Calculated properties

When the reaction Si-H + H2 → Si-H + H2 of one molecule with one Si-H bond in hydrogenated amorphous silicon carbonitride (a-SiCN:H, 21 at.% H, Si₄₆N₃₂C₂₆H₂₈ cell) (cleavage of one 1.47 Å bond chosen for a low-lying transition state, between an attacked Si bonded to 1 H, 2 N and 1 C and a leaving H bonded to 1 Si) is calculated with r2SCAN+rVV10 (remark: the glass is a bond-switching model; this glass's gap and easiest reactions may be those of defects; the highest of 2 saddles; the H passes by way of another atom), the zero-point energy correction to the transition-state energy relative to the free gas and the empty glass is 0.11 eV.